crystal; symmetry; functional; result
LaRu₂; #194; r2SCAN; "unscreened plasma energy of free electrons 3.63 eV; least unscreened plasma energy over polarisations 3.47 eV; lowest plasmon 10.77 eV; plasmonic quality −ε1/ε2 at 633 nm 0.23; sunlight absorbed by an opaque piece 34 %; daylight through a 10 nm film 14 %"
Ta₄Nb₃Sn; #123; r2SCAN; "unscreened plasma energy of free electrons 4.52 eV; least unscreened plasma energy over polarisations 4.38 eV; lowest plasmon 20.64 eV; plasmonic quality −ε1/ε2 at 633 nm 0.16; sunlight absorbed by an opaque piece 39 %; daylight through a 10 nm film 22 %"
MgRuGe₂; #63; r2SCAN; "unscreened plasma energy of free electrons 2.63 eV; least unscreened plasma energy over polarisations 2.37 eV; lowest plasmon 18.50 eV; sunlight absorbed by an opaque piece 50 %; daylight through a 10 nm film 23 %; width of hyperbolic range 0.00 eV"
PrZn3; Pnma; r2SCAN; "unscreened plasma energy of free electrons 3.20 eV; least unscreened plasma energy over polarisations 3.06 eV; lowest plasmon 12.57 eV; plasmonic quality −ε1/ε2 at 633 nm 0.02; sunlight absorbed by an opaque piece 41 %; daylight through a 10 nm film 22 %"
SrOs2P2; I4/mmm; r2SCAN; "unscreened plasma energy of free electrons 3.68 eV; least unscreened plasma energy over polarisations 3.13 eV; lowest plasmon 18.27 eV; sunlight absorbed by an opaque piece 56 %; daylight through a 10 nm film 41 %; width of hyperbolic range 0.00 eV"
Sr₂RhIrZn₆; #166; r2SCAN; "unscreened plasma energy of free electrons 3.48 eV; least unscreened plasma energy over polarisations 3.19 eV; lowest plasmon 11.97 eV; sunlight absorbed by an opaque piece 53 %; daylight through a 10 nm film 41 %; width of hyperbolic range 0.00 eV"
Mg₄Ag₂Ga₃; #12; r2SCAN; "unscreened plasma energy of free electrons 6.32 eV; least unscreened plasma energy over polarisations 5.71 eV; lowest plasmon 12.49 eV; plasmonic quality −ε1/ε2 at 633 nm 0.77; sunlight absorbed by an opaque piece 20 %; daylight through a 10 nm film 13 %"
Y3Mg3Cu2Ga; P-62m; r2SCAN; "unscreened plasma energy of free electrons 3.50 eV; least unscreened plasma energy over polarisations 2.66 eV; lowest plasmon 12.49 eV; plasmonic quality −ε1/ε2 at 633 nm 0.31; sunlight absorbed by an opaque piece 37 %; daylight through a 10 nm film 25 %"
La₃CSe₂; #15; r2SCAN+rVV10; "unscreened plasma energy of free electrons 3.16 eV; least unscreened plasma energy over polarisations 2.90 eV; lowest plasmon 1.17 eV; width of clear window above plasmon 0.06 eV; sunlight absorbed by an opaque piece 68 %; daylight through a 10 nm film 55 %"
Mg₂Co₅B₄; #69; r2SCAN; "unscreened plasma energy of free electrons 2.74 eV; least unscreened plasma energy over polarisations 1.79 eV; lowest plasmon 18.46 eV; sunlight absorbed by an opaque piece 48 %; daylight through a 10 nm film 29 %; width of hyperbolic range 0.00 eV"
HfZr₂In₃; #65; r2SCAN; "unscreened plasma energy of free electrons 4.86 eV; least unscreened plasma energy over polarisations 4.08 eV; lowest plasmon 14.65 eV; sunlight absorbed by an opaque piece 47 %; daylight through a 10 nm film 29 %; width of hyperbolic range 0.00 eV"
PdPtCuGa; #47; r2SCAN; "unscreened plasma energy of free electrons 4.53 eV; least unscreened plasma energy over polarisations 3.64 eV; plasmonic quality −ε1/ε2 at 633 nm 0.31; sunlight absorbed by an opaque piece 37 %; daylight through a 10 nm film 23 %; mean interband ε2 from 800 to 2500 nm 47"
Ca₂Sn₃; #64; r2SCAN; "unscreened plasma energy of free electrons 4.29 eV; least unscreened plasma energy over polarisations 2.23 eV; lowest plasmon 11.99 eV; plasmonic quality −ε1/ε2 at 633 nm 0.05; sunlight absorbed by an opaque piece 42 %; daylight through a 10 nm film 27 %"
Ba₂Pd₄In₅; #69; r2SCAN; "unscreened plasma energy of free electrons 3.93 eV; least unscreened plasma energy over polarisations 3.50 eV; lowest plasmon 10.43 eV; plasmonic quality −ε1/ε2 at 633 nm 1.0; sunlight absorbed by an opaque piece 36 %; daylight through a 10 nm film 46 %"
CaCuZn3; Cmcm; r2SCAN; "unscreened plasma energy of free electrons 6.51 eV; least unscreened plasma energy over polarisations 5.84 eV; lowest plasmon 11.05 eV; plasmonic quality −ε1/ε2 at 633 nm 1.9; sunlight absorbed by an opaque piece 18 %; daylight through a 10 nm film 34 %"
Sc₃Ir; #71; r2SCAN; "unscreened plasma energy of free electrons 4.20 eV; least unscreened plasma energy over polarisations 3.81 eV; lowest plasmon 13.38 eV; sunlight absorbed by an opaque piece 46 %; daylight through a 10 nm film 29 %; width of hyperbolic range 0.00 eV"
PrNiB₄; #139; r2SCAN; "unscreened plasma energy of free electrons 2.71 eV; lowest plasmon 17.74 eV; sunlight absorbed by an opaque piece 50 %; daylight through a 10 nm film 33 %; width of hyperbolic range 0.00 eV; mean interband ε2 from 800 to 2500 nm 29"
NbZn₃Ga₃; #166; r2SCAN; "unscreened plasma energy of free electrons 5.66 eV; least unscreened plasma energy over polarisations 4.92 eV; lowest plasmon 14.31 eV; sunlight absorbed by an opaque piece 46 %; daylight through a 10 nm film 29 %; width of hyperbolic range 0.00 eV"
SrCaPtAl; #160; r2SCAN+rVV10; "unscreened plasma energy of free electrons 4.16 eV; least unscreened plasma energy over polarisations 3.55 eV; lowest plasmon 7.79 eV; plasmonic quality −ε1/ε2 at 633 nm 0.94; sunlight absorbed by an opaque piece 35 %; daylight through a 10 nm film 52 %"
SrAg₂In₅; #71; r2SCAN; "unscreened plasma energy of free electrons 5.03 eV; least unscreened plasma energy over polarisations 4.41 eV; lowest plasmon 10.67 eV; plasmonic quality −ε1/ε2 at 633 nm 0.86; sunlight absorbed by an opaque piece 27 %; daylight through a 10 nm film 19 %"
Tm₂MgGe₂; #127; r2SCAN; "unscreened plasma energy of free electrons 2.85 eV; least unscreened plasma energy over polarisations 2.50 eV; lowest plasmon 15.22 eV; sunlight absorbed by an opaque piece 53 %; daylight through a 10 nm film 22 %; width of hyperbolic range 0.00 eV"
ordered Hf₀.₅Ti₀.₅Pd; #123; r2SCAN; "unscreened plasma energy of free electrons 4.59 eV; lowest plasmon 8.87 eV; plasmonic quality −ε1/ε2 at 633 nm 0.64; sunlight absorbed by an opaque piece 37 %; daylight through a 10 nm film 37 %; mean interband ε2 from 800 to 2500 nm 44"
ScRu3Ga4; Pmma; r2SCAN; "unscreened plasma energy of free electrons 4.09 eV; least unscreened plasma energy over polarisations 3.46 eV; lowest plasmon 18.85 eV; sunlight absorbed by an opaque piece 47 %; daylight through a 10 nm film 23 %; width of hyperbolic range 0.00 eV"
Ti₄VIr₃; #47; r2SCAN; "unscreened plasma energy of free electrons 3.32 eV; least unscreened plasma energy over polarisations 2.50 eV; lowest plasmon 13.06 eV; sunlight absorbed by an opaque piece 40 %; daylight through a 10 nm film 16 %; width of hyperbolic range 0.00 eV"
AuCu3-type YPd₃; -; r2SCAN; "unscreened plasma energy of free electrons 4.73 eV; lowest plasmon 0.95 eV; interband onset 0.93 eV; width of clear window above plasmon 0.00 eV; sunlight absorbed by an opaque piece 51 %; daylight through a 10 nm film 21 %"
TiWP₂; #164; r2SCAN; "unscreened plasma energy of free electrons 3.47 eV; least unscreened plasma energy over polarisations 3.07 eV; lowest plasmon 21.77 eV; plasmonic quality −ε1/ε2 at 633 nm 0.11; sunlight absorbed by an opaque piece 43 %; daylight through a 10 nm film 23 %"
Y₅Pd₂As; #140; r2SCAN; "unscreened plasma energy of free electrons 1.94 eV; least unscreened plasma energy over polarisations 1.89 eV; lowest plasmon 13.12 eV; plasmonic quality −ε1/ε2 at 633 nm 0.35; sunlight absorbed by an opaque piece 46 %; daylight through a 10 nm film 41 %"
ErRuGa₃; #221; r2SCAN; "unscreened plasma energy of free electrons 3.65 eV; lowest plasmon 16.95 eV; sunlight absorbed by an opaque piece 46 %; daylight through a 10 nm film 20 %; mean interband ε2 from 800 to 2500 nm 22"
TaCr₂; #227; r2SCAN; "unscreened plasma energy of free electrons 4.21 eV; lowest plasmon 10.28 eV; sunlight absorbed by an opaque piece 39 %; daylight through a 10 nm film 8 %; mean interband ε2 from 800 to 2500 nm 30"
Ba₃Pd₂Zn₄; #12; r2SCAN; "unscreened plasma energy of free electrons 3.76 eV; least unscreened plasma energy over polarisations 3.11 eV; lowest plasmon 6.49 eV; plasmonic quality −ε1/ε2 at 633 nm 0.76; sunlight absorbed by an opaque piece 38 %; daylight through a 10 nm film 42 %"
Ti₂CS; #194; r2SCAN; "unscreened plasma energy of free electrons 2.73 eV; least unscreened plasma energy over polarisations 2.44 eV; lowest plasmon 9.48 eV; sunlight absorbed by an opaque piece 47 %; daylight through a 10 nm film 36 %; width of hyperbolic range 0.00 eV"
Rh₂GaSi; #123; r2SCAN; "unscreened plasma energy of free electrons 5.21 eV; least unscreened plasma energy over polarisations 4.51 eV; lowest plasmon 19.73 eV; plasmonic quality −ε1/ε2 at 633 nm 0.11; sunlight absorbed by an opaque piece 43 %; daylight through a 10 nm film 29 %"